At the HSE06 hybrid DFT level, a nearest-neighbor H_{i}–H_{i} pair in hexagonal lanthanum sesquioxide shows a transition level above valence band (+2/0) of 3.18 eV, a transition level below conduction band (+2/0) of 2.12 eV, a transition level above valence band (0/-2) of 3.65 eV and a transition level below conduction band (0/-2) of 1.66 eV. At the r2SCAN+rVV10 with HSE06 band edges level, the point defect Te_{i} in ordered CdTe0.5Se0.5 in No. 115 shows a transition level above valence band (+2/+1) of 0.04 eV, a transition level below conduction band (+2/+1) of 1.32 eV, a transition level above valence band (+1/0) of 0.31 eV and a transition level below conduction band (+1/0) of 1.04 eV. According to HSE06 hybrid DFT, the point defect In_{Ag} in ordered AgInSe1.5S0.5 in No. 5 (remark: further charges may be stable) has a transition level above valence band (+2/+1) of 1.11 eV, a transition level below conduction band (+2/+1) of 0.05 eV, a transition level above valence band (+1/0) of 1.15 eV and a transition level below conduction band (+1/0) of 0.01 eV. At the r2SCAN with HSE06 band edges level, the point defect Mg_{Al} in defect chalcopyrite Al2HgSe4 in No. 82 (Wyckoff position 2c at (0, 0.5, 0.25)) shows a transition level above valence band (0/-1) of 0.66 eV and a transition level below conduction band (0/-1) of 1.75 eV. At the HSE06 hybrid DFT level, the point defect Cu_{i} in As2O6S in No. 18 shows a transition level above valence band (+2/+1) of 1.32 eV, a transition level below conduction band (+2/+1) of 4.48 eV, a transition level above valence band (+1/0) of 3.40 eV, a transition level below conduction band (+1/0) of 2.39 eV, a transition level above valence band (0/-1) of 3.61 eV and a transition level below conduction band (0/-1) of 2.18 eV. At the r2SCAN with HSE06 band edges level, the point defect La_{Ba} in rock-salt baria (remark: Its formation energy is below zero at every Fermi level, so either the crystal takes up this defect in bulk, or a competing phase that would limit it isn't listed) shows a transition level above valence band (+1/0) of 3.32 eV and a transition level below conduction band (+1/0) of 0.00 eV. According to HSE06 hybrid DFT, the point defect S_{Ga} in Bi3GaS6 in No. 36 has a transition level above valence band (+3/+1) of 1.09 eV, a transition level below conduction band (+3/+1) of 1.05 eV, a transition level above valence band (+1/-1) of 1.09 eV and a transition level below conduction band (+1/-1) of 1.05 eV. According to r2SCAN with HSE06 band edges, the point defect In_{Ag} in ordered AgIn0.5Al0.5O2 in No. 164 (remark: further charges may be stable) has a transition level above valence band (+2/+1) of 0.94 eV, a transition level below conduction band (+2/+1) of 1.10 eV, a transition level above valence band (+1/0) of 1.34 eV and a transition level below conduction band (+1/0) of 0.70 eV. At the r2SCAN with HSE06 band edges level, the point defect V_{Zn} in NaPZn in No. 129 shows a transition level above valence band (0/-1) of 0.04 eV, a transition level below conduction band (0/-1) of 1.73 eV, a transition level above valence band (-1/-2) of 0.15 eV and a transition level below conduction band (-1/-2) of 1.62 eV. At the r2SCAN with HSE06 band edges level, the point defect V_{F} in CaF6Sn in No. 148 shows a transition level above valence band (+1/0) of 5.43 eV, a transition level below conduction band (+1/0) of 2.72 eV, a transition level above valence band (0/-1) of 6.09 eV and a transition level below conduction band (0/-1) of 2.06 eV. At the HSE06 hybrid DFT level, the point defect O_{Sb} in KSb in No. 14 (4e site (0.32, 0.6, 0.29)) shows a transition level above valence band (+1/0) of 0.49 eV, a transition level below conduction band (+1/0) of 0.74 eV, a transition level above valence band (0/-1) of 0.62 eV and a transition level below conduction band (0/-1) of 0.61 eV. According to HSE06 hybrid DFT, a nearest-neighbor Al_{Si}–Sc_{Si} pair in 4H-carborundum has a transition level above valence band (0/-1) of 0.35 eV, a transition level below conduction band (0/-1) of 2.79 eV, a transition level above valence band (-1/-2) of 1.12 eV and a transition level below conduction band (-1/-2) of 2.02 eV. According to HSE06 hybrid DFT, W on Ta's site in AgTaO3 in R-3c has a transition level above valence band (+1/0) of 2.85 eV, a transition level below conduction band (+1/0) of 0.52 eV, a transition level above valence band (0/-1) of 3.06 eV, a transition level below conduction band (0/-1) of 0.31 eV, a transition level above valence band (-1/-2) of 3.20 eV and a transition level below conduction band (-1/-2) of 0.18 eV. According to DD-RSH-CAM, O vacancy in SrCuSbOSe2 in P21/m (remark: further charges may be stable) has a transition level above valence band (+2/0) of 0.50 eV and a transition level below conduction band (+2/0) of 1.61 eV. According to PBE0, a nearest-neighbor Al_{Zr}–Cl_{O} pair in monoclinic zirconium(IV) oxide has a transition level above valence band (0/-1) of 5.48 eV. At the r2SCAN with HSE06 band edges level, the point defect V_{Sn} in O20Sn9Ti in No. 12 (4i Wyckoff site with reduced coordinates (0.4, 0, 0.9)) shows a transition level above valence band (+1/0) of 1.36 eV, a transition level below conduction band (+1/0) of 1.91 eV, a transition level above valence band (0/-1) of 1.43 eV, a transition level below conduction band (0/-1) of 1.84 eV, a transition level above valence band (-3/-4) of 2.28 eV and a transition level below conduction band (-3/-4) of 0.99 eV. According to r2SCAN with HSE06 band edges, the point defect V_{B} in B3Ca5FO9 in No. 8 (crystallographic site 2a located at 0.35, 0, 0.68) has a transition level above valence band (+2/+1) of 0.61 eV, a transition level below conduction band (+2/+1) of 5.43 eV, a transition level above valence band (+1/-1) of 2.03 eV, a transition level below conduction band (+1/-1) of 4.01 eV, a transition level above valence band (-1/-2) of 3.82 eV and a transition level below conduction band (-1/-2) of 2.22 eV. According to DD-RSH-CAM, interstitial H in Ga4TiO8 in C2/m (remark: further charges may be stable) has a transition level above valence band (+1/0) of 4.34 eV and a transition level below conduction band (+1/0) of 1.51 eV. At the HSE06 hybrid DFT level, a nearest-neighbor Ca_{Al}–N_{O} pair in corundum (aluminum(III) oxide) (remark: Ca_Al–N_O(+4) can rearrange into a lower defect; Ca_Al–N_O(+4) may not be converged; the host may rearrange around Ca_Al–N_O(+2); the host may rearrange around Ca_Al–N_O(+4)) shows a transition level above valence band (+4/+2) of 0.42 eV and a transition level below conduction band (+4/+2) of 7.68 eV. According to r2SCAN with HSE06 band edges, the point defect In_{Ag} in Ag2InO4Sc in No. 164 (remark: further charges may be stable) has a transition level above valence band (+2/+1) of 1.07 eV, a transition level below conduction band (+2/+1) of 1.11 eV, a transition level above valence band (+1/0) of 1.45 eV and a transition level below conduction band (+1/0) of 0.73 eV. At the DD-RSH-CAM level, Mg on Cu's site in KBi2CuS4 in Cmc21 shows a transition level above valence band (+1/0) of 1.63 eV and a transition level below conduction band (+1/0) of 0.00 eV. According to HSE06 hybrid DFT, the point defect In_{i} in delafossite silver indium oxide in No. 166 (remark: further charges may be stable) has a transition level above valence band (+2/+1) of 0.42 eV, a transition level below conduction band (+2/+1) of 1.20 eV, a transition level above valence band (+1/0) of 1.56 eV and a transition level below conduction band (+1/0) of 0.06 eV. At the HSE06 hybrid DFT level, Sr vacancy in Sr2SnS4 in Ama2 (site 4b at 0.25 0.19 0.46) shows a transition level above valence band (0/-2) of 1.29 eV and a transition level below conduction band (0/-2) of 2.32 eV. According to HSE06 hybrid DFT, interstitial Te in CuAlTe2 in I-42d has a transition level above valence band (0/-1) of 1.63 eV, a transition level below conduction band (0/-1) of 0.63 eV, a transition level above valence band (-1/-2) of 1.70 eV and a transition level below conduction band (-1/-2) of 0.56 eV. At the DD-RSH-CAM level, Bi vacancy in Ba2ZnBi2 in Ibam (remark: further charges may be stable) shows a transition level above valence band (+1/0) of 0.56 eV and a transition level below conduction band (+1/0) of 0.02 eV. At the HSE06 hybrid DFT level, W on Hf's site in HfO2 in Pca21 (remark: further charges may be stable) shows a transition level above valence band (+2/+1) of 2.80 eV, a transition level below conduction band (+2/+1) of 3.28 eV, a transition level above valence band (+1/0) of 3.22 eV, a transition level below conduction band (+1/0) of 2.86 eV, a transition level above valence band (0/-1) of 4.61 eV and a transition level below conduction band (0/-1) of 1.48 eV. At the HSE06 hybrid DFT level, the point defect H_{i} in BaBiFMg in No. 129 shows a transition level above valence band (+1/-1) of 0.44 eV and a transition level below conduction band (+1/-1) of 1.06 eV. At the r2SCAN with HSE06 band edges level, the point defect V_{N} in Al2MgN4Si in No. 121 shows a transition level above valence band (+3/+2) of 0.65 eV, a transition level below conduction band (+3/+2) of 3.83 eV, a transition level above valence band (+2/+1) of 1.05 eV, a transition level below conduction band (+2/+1) of 3.43 eV, a transition level above valence band (+1/0) of 3.95 eV and a transition level below conduction band (+1/0) of 0.54 eV. At the r2SCAN+rVV10 with HSE06 band edges level, the point defect Se_{i} in Ge3Se2Te in No. 156 (remark: further charges may be stable) shows a transition level above valence band (0/-2) of 0.55 eV and a transition level below conduction band (0/-2) of 0.15 eV. At the r2SCAN+rVV10 with HSE06 band edges level, the point defect Te_{Al} in AgAl3As2Te2 in No. 115 (Wyckoff 2f, x = 0.5, y = 0.5, z = 0.28) shows a transition level above valence band (+1/0) of 0.38 eV, a transition level below conduction band (+1/0) of 1.15 eV, a transition level above valence band (0/-1) of 0.44 eV, a transition level below conduction band (0/-1) of 1.09 eV, a transition level above valence band (-1/-2) of 1.29 eV and a transition level below conduction band (-1/-2) of 0.24 eV. At the PBE0 level, a nearest-neighbor S_{O}–V_{Ga} pair in β-gallium sesquioxide in No. 12 (remark: S_O–v_Ga can rearrange into a lower defect) shows a transition level above valence band (0/-1) of 3.33 eV and a transition level above valence band (-1/-3) of 3.44 eV. According to r2SCAN with HSE06 band edges, the point defect Mg_{Si} in akimotoite (magnesium metasilicate) (remark: further charges may be stable) has a transition level above valence band (-1/-2) of 2.93 eV and a transition level below conduction band (-1/-2) of 5.20 eV.